Calculated properties

Crystal	Case	Theory	Remark	In 3d XPS binding energy shift vs. the mean over In atoms in the defect-free film [eV]
InGaZnO4 (amorphous, quench rate = 3 K/ps)	In atom (neighbours O at 2.05, 2.10, 2.16, 2.20 and 2.30 Å; nearest metal Zn at 3.02 Å), no defects, quench #8	r2SCAN ΔSCF	not checked against measurements; a learned potential made the glass	0.37